LaPt4 [I4/mmm] by DFT-r2SCAN => reflectance (589 nm) 56.93 %, 589 nm refractive index 3.523, Im(ñ) at 589 nm 3.501, 193 nm refractive index 1.367, Im(ñ) at 193 nm 2.111
BaAuAs [P63/mmc] by mBJ => reflectance (589 nm) 42.34 %, 589 nm refractive index 4.085, Im(ñ) at 589 nm 1.575, 193 nm refractive index 1.616, Im(ñ) at 193 nm 1.609
Fe4Co2SiGe [P-4m2], 1 + 1 superlattice by DFT-r2SCAN (remark: doubtful: two programs disagree under PBEsol) => reflectance (589 nm) 60.92 %, Im(ñ) at 589 nm 3.902, Im(ñ) at 193 nm 1.862
BaPdRuSiGe [C222], superlattice with 2/2 periodicity by DFT-PBEsol => reflectance (589 nm) 46.80 %, 589 nm refractive index 3.001, Im(ñ) at 589 nm 2.561, 193 nm refractive index 1.777, Im(ñ) at 193 nm 1.611
MoAs2 [P63/mmc] by DFT-r2SCAN => reflectance (589 nm) 45.40 %, 589 nm refractive index 4.314, Im(ñ) at 589 nm 1.836, 193 nm refractive index 1.359, Im(ñ) at 193 nm 2.570
Zr4MnFeZn2 [P4/mmm], superlattice with 1/1 periodicity by DFT (LDA) => reflectance (589 nm) 55.93 %, 589 nm refractive index 3.552, Im(ñ) at 589 nm 3.394, 193 nm refractive index 1.110, Im(ñ) at 193 nm 2.285
LaIr2AsSi [I4mm] by DFT-r2SCAN => reflectance (589 nm) 46.20 %, 589 nm refractive index 3.058, Im(ñ) at 589 nm 2.504, 193 nm refractive index 2.102, Im(ñ) at 193 nm 2.089
MnPtSe4 [C2/m] by r²SCAN+rVV10 => reflectance (589 nm) 47.14 %, 589 nm refractive index 3.739, Im(ñ) at 589 nm 2.415, 193 nm refractive index 1.665, Im(ñ) at 193 nm 1.320
MnOF2 [P4/mmm] by DFT-r2SCAN => reflectance (589 nm) 18.68 %, 589 nm refractive index 0.956, Im(ñ) at 589 nm 0.936, 193 nm refractive index 1.006, Im(ñ) at 193 nm 0.650
Hf2TaWSi2 [Pmn21], superlattice with 2/2 periodicity by AM05 => reflectance (589 nm) 54.36 %, 589 nm refractive index 3.745, Im(ñ) at 589 nm 3.210, 193 nm refractive index 2.011, Im(ñ) at 193 nm 2.175
TaNbGa [I4mm] by DFT-r2SCAN => reflectance (589 nm) 52.08 %, 589 nm refractive index 3.492, 193 nm refractive index 2.035, Im(ñ) at 193 nm 2.532
BaCaAg4 [Pmma], 2 + 2 superlattice by v2-sregTM => reflectance (589 nm) 66.79 %, 589 nm refractive index 1.366, Im(ñ) at 589 nm 3.295, 193 nm refractive index 0.928, Im(ñ) at 193 nm 1.300
Zr2Ti2Mn3Rh [P4mm], superlattice with 2/2 periodicity by DFT-PBEsol (remark: doubtful) => reflectance (589 nm) 60.05 %, 193 nm refractive index 0.898, Im(ñ) at 193 nm 2.631
Hg3ZnS2Te2 [P3m1] by SCAN => reflectance (589 nm) 30.12 %, 589 nm refractive index 3.305, Im(ñ) at 589 nm 0.621, 193 nm refractive index 1.865, Im(ñ) at 193 nm 1.951
Ti3Sb [Cmcm] by AM05 => reflectance (589 nm) 55.11 %, 589 nm refractive index 2.888, Im(ñ) at 589 nm 3.259, 193 nm refractive index 1.575, Im(ñ) at 193 nm 2.279
VNiGe [P-6m2] by DFT-PBEsol => reflectance (589 nm) 45.42 %, 589 nm refractive index 3.537, 193 nm refractive index 2.045, Im(ñ) at 193 nm 2.402
ordered Cr4In0.5Ga0.5 [P4/m], superlattice with 1/1 periodicity by r²SCAN+rVV10 (remark: not the ground state; doubtful) => reflectance (589 nm) 60.57 %, 589 nm refractive index 4.925, Im(ñ) at 589 nm 3.854, 193 nm refractive index 1.546, Im(ñ) at 193 nm 2.106
LaYAl2O6 [P4/mmm], superlattice with 1/1 periodicity by G0W0+BSE => reflectance (589 nm) 13.12 %, 589 nm refractive index 2.136
scrutinyite-type stannic oxide by HSE06+BSE => reflectance (589 nm) 13.55 %, 589 nm refractive index 2.165; vs expt.: SnO2 (cassiterite, P42/mnm): refractive index = 1.9968 (at 589 nm)
NbNiPd [Pmmn], superlattice with 2/2 periodicity by DFT-PBEsol => reflectance (589 nm) 56.59 %, 589 nm refractive index 4.019, Im(ñ) at 589 nm 3.441, 193 nm refractive index 1.019, Im(ñ) at 193 nm 2.396
Zr2Nb2AlGa [P4/nmm], 2 + 2 superlattice by DFT-r2SCAN => reflectance (589 nm) 47.98 %, 589 nm refractive index 2.983, Im(ñ) at 589 nm 2.660, 193 nm refractive index 1.817, Im(ñ) at 193 nm 1.847
Li2Se2AsPS2 [Pm], superlattice with 3/3 periodicity by DFT (LDA) (remark: doubtful) => reflectance (589 nm) 46.71 %, 589 nm refractive index 2.930, Im(ñ) at 589 nm 2.559
KNaNb2O6 [P4mm], 1 + 1 superlattice by DFT-HSE06 => reflectance (589 nm) 12.94 %, 589 nm refractive index 2.124, Im(ñ) at 589 nm 0.000, 193 nm refractive index 2.428, Im(ñ) at 193 nm 1.220; vs expt.: Na0.5K0.5NbO3 (alloy, Amm2): refractive index = 2.23 (film, at 670 nm, along c, 298 K, approximate value, waveguide refractometry)
V5Pd [P4/mmm] by DFT-PBEsol => reflectance (589 nm) 56.80 %, 193 nm refractive index 1.007
LuKF4 [P4/mmm] by HSE06+BSE => reflectance (589 nm) 5.201 %, 589 nm refractive index 1.591
IrSn2 [Fm-3m] by DFT-r2SCAN => reflectance (589 nm) 48.98 %, 589 nm refractive index 2.282, Im(ñ) at 589 nm 2.668, 193 nm refractive index 1.382, Im(ñ) at 193 nm 2.675
UNi4Sn [F-43m] by DFT-r2SCAN => reflectance (589 nm) 57.46 %, 589 nm refractive index 4.325, Im(ñ) at 589 nm 3.509, 193 nm refractive index 1.387, Im(ñ) at 193 nm 2.379
BaAu2AlGa [P21/m], superlattice with 2/2 periodicity by OFR2 => reflectance (589 nm) 67.84 %, Im(ñ) at 589 nm 3.946, 193 nm refractive index 0.939, Im(ñ) at 193 nm 1.695
MnNiSeS [Pmm2], superlattice with 1/1 periodicity by rev-vdW-DF2 => reflectance (589 nm) 41.37 %, 589 nm refractive index 2.696, Im(ñ) at 589 nm 2.176, 193 nm refractive index 1.601, Im(ñ) at 193 nm 1.379
PtZn3 [I4/mmm] by DFT-r2SCAN => reflectance (589 nm) 52.09 %, 589 nm refractive index 2.975, Im(ñ) at 589 nm 3.007, 193 nm refractive index 1.356, Im(ñ) at 193 nm 2.058
Ta2Co [I4/mcm] by DFT-r2SCAN => reflectance (589 nm) 58.32 %, 193 nm refractive index 1.753
ScTiGe [P4/nmm] by optPBE-vdW => reflectance (589 nm) 54.79 %, 589 nm refractive index 3.548, Im(ñ) at 589 nm 3.272, 193 nm refractive index 1.645, Im(ñ) at 193 nm 2.545